At the optB88-vdW//rev-vdW-DF2 level, the reaction Ir(CH2CHCHCH2)(Cp)* + H* → Ir(CH2CHCHCH2)* + CpH* on Ir(111) (remark: the same calculation in rev-vdW-DF2 missed its lab check; the path may rise further; only an estimate, as no saddle converged) shows a ΔE‡ from the separately adsorbed reactants of 1.18 eV. According to PBEsol on HSE06 geometries, the F_O–V_O pair in baddeleyite (ZrO2) (charge 0, spin 1/2, on the O site with 4 Zr at a mean 2.21 Å and the O site with 3 Zr at a mean 2.09 Å, about C1 symmetry, nucleus: O with 4 Zr at 2.13 to 2.31 Å, 3.95 Å from the atom with the most spin) has a ¹⁷O Fermi contact term of -1.70 MHz, an electron–nuclear dipolar coupling constant T for ¹⁷O (A∥ = A_iso + 2T) of -2.91 MHz, a CQ(¹⁷O) of -1.25 MHz and a net unpaired spin inside the atomic Voronoi polyhedron of 0.040 electrons. At the PBEsol ΔSCF on r2SCAN+rVV10 geometries level, a surface O atom (bonded to H and Al, and to Hf of the adsorbate; donating an H bond to Cl; 0.6 Å below the adsorbate-free surface's top heavy atom) beside intact adsorbed HfCp2Cl2 on amorphous Al2O3 with 7.2 OH groups/nm² (at a coverage of 0.90/nm²) (remark: its lab check passed, but had no case like this; one small patch, and a learned potential made the glass; the surface is metastable, as it has a lower form) shows a binding energy Eb of the oxygen 1s level with respect to the vacuum level of the surface without adsorbates (calibrated to one measured line) of 536.73 eV and an EB(O 1s) − EB(substrate O 1s) of 0.69 eV. At the RPBE level, a Pd_Cu center in Cu (remark: the same calculation in PBEsol missed its lab check) shows a principal value of the isotropic elastic dipole tensor, P (positive = expansive) of 3.0 eV. At the HSE06 (partly with r2SCAN force constants) + T-matrix and Boltzmann transport level, a Sn_C center in cubic diamond (C) (neutral, defect concentration 1 × 10²⁰ cm⁻³) (remark: the same calculation in r2SCAN missed its lab check; from a small supercell, whose images affect the defect strongly) shows a ⟨τph-def⁻¹⟩ at 4 THz (mass difference only) of 5.7 ns⁻¹, a ⟨τph-def⁻¹⟩ at 6 THz (mass difference only) of 96 ns⁻¹, a ⟨τph-def⁻¹⟩ at 8 THz (mass difference only) of 950 ns⁻¹, a ⟨τph-def⁻¹⟩ at 12 THz (mass difference only) of 110 ns⁻¹, a ⟨τph-def⁻¹⟩ at 16 THz (mass difference only) of 62 ns⁻¹ and a ⟨τph-def⁻¹⟩ at 24 THz (mass difference only) of 75 ns⁻¹. According to ωB97M-V//ωB97X-D3(BJ), the gas-phase dissociation InCpMe2⁻ (rearranged) → InMe2⁻ + Cp (remark: not checked against measurements) has a dissociation energy at 0 K of 1.88 eV. At the optB88-vdW//rev-vdW-DF2 level, cleavage of chlorine from surface-bound RuCl2(CO)3, with RuCl(CO)3 and Cl both staying adsorbed, on RuAl(100) terminated by aluminum (remark: the same calculation in rev-vdW-DF2 missed its lab check; it probably has a faster way to split; no saddle, as the path falls straight to the products) shows a maximum energy along the proposed reaction path, relative to the adsorbed reactant of 0.19 eV and an E_max(proposed path) − E(gas-phase reactant) of -4.43 eV. According to r2SCAN, AlN (aluminum nitride) in P63mc (wurtzite, uniaxial tension along [2-1-10], all other stress components relaxed) has an elastic strain energy per atom under a tensile strain of 1% of 1.1 meV per atom, an elastic strain energy per atom under a tensile strain of 2.5% of 6.7 meV per atom, an elastic strain energy per atom under a tensile strain of 5% of 25.7 meV per atom, an elastic strain energy per atom under a tensile strain of 7.5% of 55.0 meV per atom, an elastic strain energy per atom under a tensile strain of 10% of 93.0 meV per atom and an elastic strain energy per atom under a tensile strain of 12.5% of 137.9 meV per atom.